Within DFT (r2SCAN), Ag substituting for Ti (13-fold site) in ZrTi4Ir in C2/m (1 in 24) is found to have a substitution energy of 0.66 eV. Within rVV10, Zn_{Ga} (site 2 of 3) in In3Ga3S2Te4 in #8 (1 out of 9) is found to have a substitution energy of 0.54 eV. P substituting for N (site 1 of 2) in In3BN4 in P63mc (1 in 16) was studied in PBEsol+D3(BJ) (remark: doubtful: it includes the strain energy of another functional's geometry), where its substitution energy equals 1.75 eV. B_{Ga} (site 1 of 7) in Ga7P3Sb4 in #8 (1 out of 21) was studied in PET-OMAD-S (machine-learned potential), where its substitution energy equals 0.99 eV.